Calculations on Sb substituting for Sn (next to 4 Si) in Sn2Ge3Si7 (space group P3m1) (1 in 6) with DFT (r2SCAN) yield a DOS within ~0.4 eV of E_F of 0.185 states/eV per atom. With DFT (PBE), we obtain for the neutral point defect V_N (site 1 of 2) in In4N2PSb (space group P1, triclinic) (cell size N_atoms = 32) a DOS within ~0.4 eV of E_F of 0.181 states/eV per atom.